Calculated properties

According to r²SCAN+rVV10, the (011) surface of Ga4BiAs3 [Amm2] (ending in half a plane of Ga over Ga and 2 As) has a work function Φ of 4.13 eV.